NH₂ adsorbed on Cl-precovered Mo(110) with 5.3 Cl atoms per nm², 1.12 nm² surface supercell by rev-vdW-DF2 (remark: this method missed its lab check on clean surfaces) → formation energy referenced to gas-phase NH₃ and H₂ -0.92 eV, adsorption energy difference from the bare surface (positive if weaker) 0.32 eV
the aqueous cleavage of the Si-N bond of Si(OH)3-NH2 (a cluster model of silicon nitride) by HF2⁻ with NH4⁺, 3 further explicit waters, etchant at 1 mol/L, its parts already together, associative path by ωB97M-V/SMD//B3LYP-D4 (remark: this method missed its lab check; ωB97M-V's Si-N barriers are far below those from measured etch rates) → free energy of activation ΔG_act (25 °C, max. rise from reactants or any prior minimum) 20.4 kJ mol⁻¹, common logarithm of the transition-state theory (TST) rate per bond per second with 1 molar pre-associated etchant at 25 °C 9.2
amorphous InGaZnO4 of low density (5.53 g/cm³), O atom (bonded to 3 In and 1 Zn at 2.15 to 2.29 Å), defect-free, quenched sample 1 by LAK on r2SCAN geometries (remark: such values missed their lab check; a learned potential made the glass) → oxygen-17 quadrupolar coupling C_Q -1.29 MHz
amorphous SiO₂ with 4.1×10¹⁴ OH/cm², reaction O-H* + Ru(tmm)(CO)3 → O-Ru(CO)3(tmm·H)* (Ru(tmm)(CO)3 = tricarbonyl(trimethylenemethane)ruthenium), 1.45 nm² supercell, gas pressure 10 Pa by transition-state theory on r2SCAN+rVV10 (remark: this method missed its lab check on sticking probabilities; one patch of a glass that a learned potential made; the reference surface relaxed to a lower form; the slab has a lower form) → Arrhenius activation energy at 250 °C, relative to the adsorbed state 0.91 eV, lg(A/s⁻¹) for the forward reaction of the adsorbed reactant, T = 250 °C 12.0, log10(k/s⁻¹) from the adsorbed state at 250 °C 3.2, log10 of the reverse rate constant in s⁻¹ at 250 °C 1.5, log10 of the forward rate per site in s⁻¹ at 250 °C, ignoring the reverse reaction -3.1
Zr⁺ production in the gas phase through e⁻ + ZrBr → Zr⁺ + Br + 2e⁻ by B2GP-PLYP-D3(BJ)//ωB97X-D3(BJ) (remark: not checked against measurements; includes a large, rough spin-orbit shift; a ground state's spin is unsure; an atom's spin-orbit lowering may be too small) → thermodynamic threshold (T = 0 K) 10.54 eV
a bilayer of α-In2Se3-type In2S3 (fourfold side down) on α-In2Se3-type In2S3 (fourfold side up) midway between AcBbA BaAcB and AcBbA CbBaC stacking, sites lettered from the bottom, anions in capitals by DFT (LDA) (remark: not checked against measurements; a layer's own planes slip at some shifts, so it may keep its form only by symmetry) → energy relative to AcBbA BaAcB stacking 19.72 meV per unit cell, interlayer gap Δz between the interfacial atomic planes 2.981 Å
adsorbed AlCl₃ on Cu(111) by optB88-vdW//rev-vdW-DF2 (remark: the same calculation in rev-vdW-DF2 missed its lab check) → ΔE_ads (negative for stable adsorption) -1.33 eV, E_form (ref. Al(s), HCl(g), H₂(g)) -4.62 eV
an antiparallel bilayer of PtS2 on GaS in AbbA CbA stacking, sites lettered from the bottom, anions in capitals, strained to a common lattice by optB86b-vdW (remark: not checked against measurements; sensitive to the choice of valence shells) → total energy relative to the AbbA BaC-stacked bilayer -8.59 meV per unit cell, interlayer gap Δz between the interfacial atomic planes 2.932 Å
the reaction HCl* + O* → OH* + Cl* on Al-terminated Al3Ti(110) by RPBE//rev-vdW-DF2 (remark: not checked against measurements) → ΔE_r (each adsorbed species calculated separately) -0.65 eV
m-HfO₂, vacancy on the Hf sublattice, charge +1, spin 1/2, about C1 symmetry, nucleus: Hf with 7 O at 2.03 to 2.19 Å, 2.18 Å from the atom with the most spin by PBEsol on HSE06 geometries (remark: a lower, rearranged state exists; the state is in doubt) → integrated spin magnetization in the atom's Voronoi volume -0.009 electrons
substrate-free ZrO₂ film 6 cation layers thick, cut parallel to the (010) plane of the monoclinic P21/c crystal, surface loading of 3 H₂O for every 27 Å² of each face by r2SCAN on r2SCAN+rVV10 geometries (remark: the same calculation in r2SCAN+rVV10 missed its lab check) → surface energy σ (mean of both faces, relative to the crystal and free H2O at 0 K) -0.55 J/m², reaction energy per H₂O taken up by the bare film (negative if exothermic) -1.083 eV
α-GaN, F at an interstitial site adjacent to a Si-for-Ga substitution, charge 0, atom: Si with 1 F at 1.79 Å and 4 N at 1.83 to 1.85 Å, part of the defect by r2SCAN ΔSCF (remark: such values missed their lab check; the frozen core may make Si's shifts 10 to 20% too large) → Si 2p core-level binding energy shift relative to substitutional Si on the Ga site in charge state +1 -0.16 eV, initial-state contribution to the Si 2p core-level shift relative to substitutional Si on the Ga site in charge state +1 -0.12 eV, final-state contribution to the Si 2p core-level shift relative to Si on the Ga site in charge state +1 -0.04 eV
the reaction SiH3SiH* → SiH3* + SiH* on Si-terminated C49-TiSi2(021) (axes a < c < b) by harmonic transition-state theory on r2SCAN+rVV10//rev-vdW-DF2 (remark: the same calculation in rev-vdW-DF2 missed its lab check on barriers) → log10 of the rate constant of the forward reaction in s⁻¹ at 200 °C 8.2, log10 of the rate constant of the forward reaction in s⁻¹ at 300 °C 9.1, log10 of the rate constant of the forward reaction in s⁻¹ at 400 °C 9.8, common logarithm of the rate constant of the back reaction in s⁻¹ per site, at 300 °C and unit coverages 2.2
amorphous indium gallium oxide with an atomic In:Ga ratio of 1:2, O atom (neighbours Ga at 1.87 Å (which has 4 O), Ga at 1.88 Å (3 O), In at 2.24 Å (5 O); 3.18 Å from the defect) at an O vacancy (charge +1; the missing O was bonded to 2 In and 1 Ga; nearest metals Ga at 1.9 Å, In at 2.1 Å, In at 2.4 Å, Ga at 3.0 Å and Ga at 3.4 Å) by LAK on r2SCAN geometries (remark: a learned potential made the glass; this form is never the stable one in HSE06) → site-projected s spin magnetisation (PAW sphere) 0.004 electrons, p component of the local spin magnetization in the PAW sphere 0.060 electrons
Si–O bond-breaking step in the wet etching of SiO₂ (modeled by the Si(OSiH₃)₂(OH)-OSiH₃ cluster) by CH3COOH(aq), explicit solvation by 3 further H2O, 1 mol dm⁻³ etchant, by an associative mechanism by ωB97M-V/C-PCM//B3LYP-D4 (remark: this method missed its lab check; in ωB97M-V/SMD it lies below a neighboring minimum, so is no barrier from that side) → Gibbs free energy of the first transition state (Si-O bond formation and 2 H transfers) relative to the separated reactants at 25 °C 83.3 kJ mol⁻¹, ΔG(separated reactants → TS2) at 25 °C (H transfer) 77.1 kJ mol⁻¹
zinc-blende SiGe (F-43m), Se on Si's site, an ordered alloy, net spin 1 μB at charge +1 and 0 μB at charge 0 by DFT-HSE06 (remark: such values missed their lab check) → PL band width W(0 K) for electron capture by the +1 state 0.06 eV, emission linewidth at 0 K for hole capture by the 0 charge state 0.06 eV
3C-SiC (F4̄3m), B-for-Si substitution adjacent to a B-for-Si substitution, lowest formation energy configuration for each q by DFT-HSE06 (remark: not checked against measurements) → lowest eigenvalue of the elastic dipole tensor in charge state -1, with the Fermi level at the VBM (positive for lattice expansion) -18.1 eV, P_2 (principal elastic dipole components ordered P_1 ≤ P_2 ≤ P_3, positive = expansive), q = -1, E_F = E_VBM -17.4 eV, largest principal value of the elastic dipole tensor in charge state -1 with the Fermi level at the VBM (positive for lattice expansion) -8.9 eV
alpha-Al2O3 (R-3c), interstitial Ru, net spin 1 μB at charge -1 and 0 μB at charge -2 by DD-r2SCAN (remark: one charge is never the lowest (negative U); such values missed their lab check) → emission linewidth at 0 K for hole capture by the -2 charge state 0.63 eV
adsorbate-free Si(001)-(2×1) strained biaxially by −3.0% in the surface plane, reaction SiH2Cl2(g) → SiHCl2* + H* (dissociative adsorption) at the two atoms of one dimer (bare Si and bare Si), surface cell area 2.22 nm² by transition-state theory on r2SCAN+rVV10 (remark: this method missed its lab check on barriers) → log10 of the rate constant in s⁻¹ from the adsorbed state at 800 °C 10.7, log10 of the rate constant in s⁻¹ from the adsorbed state at 1000 °C 10.8
step SiI₃N(C(CH₃)(NCH(CH₃)₂))(CH(CH₃)₂)(ad) → MeC(NiPr)2(ad) + SiI₃(ad) at the Ni-terminated (100) face of δ-phase Ni₂Si (axis convention b < a < c), iPr-amd: N,N'-diisopropylacetamidinate by RPBE//rev-vdW-DF2 (remark: not checked against measurements; a lower, chelated state may have been missed) → ΔE_r (each adsorbed species calculated separately) -2.07 eV
the reaction PH* → H* + P* on Rh(111) by harmonic transition-state theory on r2SCAN+rVV10//rev-vdW-DF2 (remark: the same calculation in rev-vdW-DF2 missed its lab check on barriers; the saddle is mainly another motion than the bond's breaking; the slab's lower magnetic state isn't used) → log10 of the rate constant of the forward reaction in s⁻¹ at 200 °C 9.5, log10 of the rate constant of the forward reaction in s⁻¹ at 300 °C 10.2, log10 of the rate constant of the forward reaction in s⁻¹ at 400 °C 10.6, common logarithm of the rate constant of the back reaction in s⁻¹ per site, at 300 °C and unit coverages 4.7
Ru₂Al₃ (I4/mmm), Ru interstitial by PBEsol + transition-state theory with r2SCAN vibrations (remark: the same calculation in r2SCAN missed its lab check on diffusion in compounds; a lower path may exist; uses lower magnetic states in which it wasn't relaxed) → base-10 logarithm of the c-axis defect diffusivity in cm²/s at 300 °C -5.1
WOCl₄ on H-covered Ru(0001) (θ_H = 1 ML, fcc hollows), molecular adsorption, coverage 0.99 nm⁻² by rev-vdW-DF2 (remark: not checked against measurements) → binding energy to the surface (negative if bound) -0.60 eV
first intermediate in the aqueous cleavage of the Si-N bond of Si(CH3)(NH2)2-NHSiH3 (a cluster model of SiCN) by F⁻, 3 further explicit waters, etchant at 1 mol/L, associative path; at this point: adduct by ωB97M-V/SMD//B3LYP-D4 → bond order (Wiberg) of the Si–N linkage to the departing fragment 0.73, IAO partial charge of the central Si 1.66 e, q_IAO(leaving N) -1.17 e, Si-F WBO (newly formed bond) 0.31